crystal	method	nearest-neighbor Co distance at the lowest-energy site [Å]	Δz from the clean surface's topmost atom, at the most stable binding site [Å]	net Bader charge at the lowest-energy adsorption site [e]	abs(ms) of the adatom from Hirshfeld partitioning, lowest-energy adsorption site [Bohr magnetons]	E(hcp) − E(fcc) [eV]
a single Ni adatom on Co(0001) under 3% of biaxial tension	RPBE	2.32	1.74	-0.08	0.97	-0.114